Calculated properties

Within transition-state theory on r2SCAN+rVV10, the reaction O-[C3H9Si]* + MoCp2H2 → O-MoH(C5H5)2* + [C3H9Si]H (MoCp2H2 = bis(cyclopentadienyl)dihydridomolybdenum) at a full inhibitor layer of (dimethylamino)trimethylsilane (bound by SiMe3(NMe2) + H* → SiC3H9* + C2H7N; 2.7 per nm²) on amorphous Al2O3 surface with an OH density of 7.2 nm⁻² (A = 1.11 nm², P = 10 Pa) (remark: not checked against measurements; from a constrained structure, not a true saddle; one patch of a glass that a learned potential made; the slab has a lower form; with estimated vibrations) is found to have an Arrhenius activation energy of the reaction from the adsorbed state at 250 °C of 3.39 eV, a log10 of the first-order pre-exponential factor for reaction of the adsorbed species in s⁻¹ at 250 °C of 12.3, a log10(k/s⁻¹) from the adsorbed state at 250 °C of -20.3, a base-10 logarithm of the reverse rate coefficient in s⁻¹ at 250 °C of -3.5 and a base-10 logarithm of the reactive sticking coefficient, 250 °C of -32.3. B in place of one Ti atom 4.7 Å below the Si-terminated C54-TiSi2(111) surface (axes a < b < c, B relaxes off the site) was studied in r2SCAN+rVV10 on rescaled rev-vdW-DF2 geometries (remark: the same calculation in rev-vdW-DF2 missed its lab check on pure metals; the clean surface is partly reconstructed; metastable, as the impurity lies lower away from the site), where its substitutional impurity formation energy (μ_B set by gaseous BH3 minus 3/2 H2, μ_Ti by bulk solid Ti) equals 4.08 eV. the protonolysis reaction RhCl(CO)2(g) + CH3OH(g) → Rh(CH3O)(CO)2(g) + HCl(g) was studied in collision-limit rate theory on r2SCAN-D4//ωB97X-D3(BJ) (remark: the same calculation in ωB97M-V missed its lab check on rates; no saddle was found, and the real rate may be far lower), where its log10 of an upper bound on the high-pressure-limit rate coefficient in cm³ molecule⁻¹ s⁻¹ at 100 °C equals -19.0, its log10 of an upper bound on the high-pressure-limit rate coefficient in cm³ molecule⁻¹ s⁻¹ at 200 °C equals -17.0, its log10 of an upper bound on the high-pressure-limit rate coefficient in cm³ molecule⁻¹ s⁻¹ at 300 °C equals -15.8 and its log10 of an upper bound on the high-pressure-limit rate coefficient in cm³ molecule⁻¹ s⁻¹ at 400 °C equals -14.9. An In atom (neighbours O at 2.09, 2.11, 2.13, 2.16 and 2.19 Å; nearest metal Zn at 3.03 Å; 4.77 Å from the defect) at an O vacancy (charge +1; the missing O was bonded to 2 Ga and 1 Zn; nearest metals Ga at 1.7 Å, Zn at 2.0 Å, Ga at 2.3 Å, Zn at 3.0 Å and In at 3.1 Å) in amorphous In-Ga-Zn oxide (In:Ga:Zn = 2:1:2) was studied in LAK on r2SCAN geometries (remark: a learned potential made the glass; it may ionize in a larger cell; this form is never the stable one in HSE06), where its s contribution to the local spin moment in the PAW sphere equals 0.006 electrons, its np↑ − np↓ within the atomic PAW sphere equals 0.003 electrons and its d component of the site-projected spin magnetisation (PAW sphere) equals 0.001 electrons. the gas-phase ion-pair formation e⁻ + SiH3(NsBu2) → SiH3⁻ + NsBu2⁺ (rearranged) + e⁻ was studied in PBE0-D3(BJ)//ωB97X-D3(BJ) (remark: not checked against measurements), where its minimum energy thermochemically required for the reaction at 0 K equals 6.72 eV. Within a collision-limit estimate on ωB97M(2)//PBE0-D3(BJ), the gas-phase reaction Ta(NEt)(NH2)3 → Ta(NEt)(NH2)2 + NH2 (remark: not checked against measurements) is found to have an upper-limit estimate of log10(k∞ / s⁻¹) at T = 200 °C of -29.2, an upper-limit estimate of log10(k∞ / s⁻¹) at T = 300 °C of -21.0 and an upper-limit estimate of log10(k∞ / s⁻¹) at T = 400 °C of -15.3. Within PBEsol, Pt_3 cluster on the clean GaN(10-10) surface (lowest-lying isomer found, unreacted with the support) (remark: the same calculation in r2SCAN+rVV10 missed its lab check) is found to have an energy released per atom when isolated adatoms aggregate into the cluster (positive if exothermic) of 0.59 eV, an energy to remove one atom from the cluster as an isolated adatom of 1.16 eV and an excess energy per atom relative to the bulk metal of 1.59 eV. Al0.75Sc0.25N (wurtzite), Y content 8.33% of cation sites (film orientation (0001), -1% biaxial strain, Al32Sc12Y4N48 simulation cell, one quasi-random structure) was studied in PBEsol (remark: not checked against measurements), where its open-circuit longitudinal sound velocity along the c axis equals 8.52 km s⁻¹. Within optB88-vdW//rev-vdW-DF2, the reaction Ru(PhEt)(chd)* → Ru(cyclo[C(CHCH3)CHCHCHCHCH])(chd)* + H* on Ru(10-11) (PhEt: ethylbenzene, chd: 1,3-cyclohexadiene) (remark: the same calculation in rev-vdW-DF2 missed its lab check) is found to have an Ea from the adsorbed reactant of 0.60 eV and an ETS relative to the gas-phase reactant of -1.51 eV. Within a collision-limit estimate on ωB97M(2)//PBE0-D3(BJ), the gas-phase reaction SiCl3(hfac) → SiCl3 + hfac (hfac: hexafluoroacetylacetonato) (remark: not checked against measurements) is found to have an upper-limit estimate of log10(k∞ / s⁻¹) at T = 200 °C of -25.4, an upper-limit estimate of log10(k∞ / s⁻¹) at T = 300 °C of -17.3 and an upper-limit estimate of log10(k∞ / s⁻¹) at T = 400 °C of -11.6. gaseous FeI2(CO)2 (name: dicarbonyldiiodoiron) was studied in binary-encounter-Bethe (BEB) theory on Hartree-Fock orbitals with an ωB97M-V threshold (remark: not checked against measurements; its ionization threshold is unsure; Hartree-Fock's electronic state may differ from DFT's; a ground state's spin is unsure), where its total electron-impact ionization cross section at 10 eV equals 0.208 Å², its total electron-impact ionization cross section at 12 eV equals 2.10 Å², its total electron-impact ionization cross section at 15 eV equals 5.10 Å², its total electron-impact ionization cross section at 20 eV equals 8.77 Å², its total electron-impact ionization cross section at 30 eV equals 13.8 Å² and its total electron-impact ionization cross section at 50 eV equals 17.3 Å². An O atom (bonded to 1 Ga and 3 Zn; 2.78 Å from the defect) at an O vacancy (charge 0; the missing O was bonded to 2 In and 1 Ga; nearest metals In at 1.5 Å, Ga at 1.7 Å, In at 2.5 Å, Zn at 3.2 Å and In at 3.5 Å) in a-InGaZnO4 (low density, 5.53 g/cc) was studied in HSE06 on r2SCAN geometries (remark: such values missed their lab check; a learned potential made the glass), where its nuclear quadrupole coupling constant C_Q of ¹⁷O equals -2.33 MHz. the gas-phase dissociative ionization e⁻ + TaH2Cl2 → TaH2Cl⁺ + Cl + 2 e⁻ was studied in r2SCAN-D4//ωB97X-D3(BJ) (remark: not checked against measurements), where its minimum energy thermochemically required for the reaction at 0 K equals 12.82 eV. gaseous ZnCl(hmds) (name: (bis(trimethylsilyl)amido)chlorozinc) was studied in ωB97X-D3(BJ), where its interatomic distance d(Zn-Cl) equals 2.095 Å, its interatomic distance d(Zn-N) equals 1.813 Å and its Cl–Zn–N angle equals 180 °. Interstitial Au in β-Si3N4 in P63/m (net spin 1 μB at charge -2 and 0 μB at charge -3) was studied in r2SCAN (remark: one charge is never the lowest (negative U); such energies were too low in their lab check), where its Franck-Condon photoionization energy for electron release from charge -3 equals 1.57 eV and its vertical emission energy for recombination of a valence band hole with the defect in charge state -3 equals 3.42 eV. Within RPBE//rev-vdW-DF2, the splitting of cyclo[C(CH3)(SiI2)CHCHCHCH] into cyclo[C(CH3)(SiI)CHCHCHCH] and atomic iodine on silicon-terminated PtSi(011) (all species adsorbed, axes b < a < c) (remark: the saddle has no imaginary mode on a rigid slab) is found to have an Ea from the adsorbed reactant of 0.37 eV. AlN (wurtzite), B content 4.17% of cation sites (film orientation (0001), +2% biaxial strain, Al46B2N48 simulation cell, one quasi-random structure) was studied in r2SCAN+rVV10, where its V/N_cation equals 20.89 Å^3, its axial ratio equals 1.553, its ū (cell-averaged internal parameter) equals 0.3868 and its mean in-plane stress (tensile positive) equals 9.0 GPa. Within a collision-limit estimate on CCSD(T)//PBE0-D3(BJ), the gas-phase reaction Si(iPr)4 → Si(iPr)3 + iPr (remark: not checked against measurements) is found to have an upper-limit estimate of log10(k∞ / s⁻¹) at T = 200 °C of -16.3, an upper-limit estimate of log10(k∞ / s⁻¹) at T = 300 °C of -9.7 and an upper-limit estimate of log10(k∞ / s⁻¹) at T = 400 °C of -5.1. Co(tmeda) adsorbed on Si-terminated CoSi2(111) precovered with 2.7 Co per nm² (1.12 nm² cell, tmeda: tetramethylethylenediamine) was studied in rev-vdW-DF2 (remark: this method missed its lab check on clean surfaces), where its energy of formation from Co(s), CH4(g), NH3(g) and H2(g) equals 3.48 eV and its E_ads − E_ads(clean surface), positive if weaker equals -0.25 eV. Ta(NH3)I2 adsorbed on N-terminated ε-TaN(10-11) was studied in optB88-vdW//rev-vdW-DF2 (remark: the same calculation in rev-vdW-DF2 missed its lab check; some starts fell apart, so it may be short-lived), where its energy of formation from Ta(s), HI(g), NH3(g) and H2(g) equals -5.46 eV. Within ωB97M-V//ωB97X-D3(BJ), the gas-phase dissociation SbBr2(NH2) → SbBr2 + NH2 (remark: not checked against measurements) is found to have a bond dissociation energy at 0 K of 2.77 eV. Within ωB97M-V/SMD//B3LYP-D4, the aqueous cleavage of the Ge-H bond of GeH2(GeH3)-H (a cluster model of germanium) by water (3 further explicit waters, in pure water, direct path with no adduct) (remark: this method missed its lab check; ωB97M-V's barriers for Ge and SiGe are far above those from measured etch rates) is found to have a Gibbs energy of activation at 25 °C taken as the largest increase from the reactants or any preceding minimum of 189.3 kJ/mol and a log10 of the Eyring rate constant per bond (s⁻¹) in pure water at 25 °C of -20.4. the reaction IrO2H⁺(g) → Ir(O)H(g) + O⁺(g) was studied in ωB97M-V//ωB97X-D3(BJ) (remark: not checked against measurements), where its dissociation energy D_0 equals 8.50 eV. Within LAK on r2SCAN geometries, an O atom (bonded to 3 In and 1 Zn; 3.22 Å from the defect) at interstitial H (charge +1; as a hydroxyl; nearest metals Zn at 2.5 Å, Zn at 2.6 Å, Ga at 2.7 Å, In at 2.7 Å and In at 2.9 Å) in amorphous 2:2:1 indium-gallium-zinc oxide (remark: such values missed their lab check; a learned potential made the glass) is found to have a nuclear quadrupole coupling constant C_Q of ¹⁷O of 2.45 MHz.